Computed values

tetragonal AlBe$_{2}$Co$_{2}$ (#123)
functional: r2SCAN
density: 5.68 g/cm³
energy above competing phases: 39 meV/atom
cohesive energy: 4.44 eV/atom
states at Fermi level: 0.24 per eV per atom

orthorhombic Ac$_{2}$Cu$_{2}$O$_{5}$ (#55)
functional: r²SCAN+U
shear modulus: 66 GPa
Young's modulus: 170 GPa

cubic ordered W$_{1.5}$Mo$_{1.5}$Co$_{2}$BeC (#216), along: 1 0 0
functional: r2SCAN
ideal tensile strength along a cube axis: 34.9 GPa
tensile strain at the peak stress: 12 %

orthorhombic NiO (#63)
functional: r²SCAN+U
net moment: 0.0 μB/atom